First-principles data

Q: What does HSE06 give for the (112̄0) surface plane of InSbTe₂ (space group R3m) (d_slab = 8.6 Å)?
A: The ionization potential (IP) is 4.62 eV.